MACE-MPA-0 (machine-learned potential) predicts that ScB2As3 in Cmc21 (at 16 GPa) has a cell volume per atom of 14.7 A^3/atom.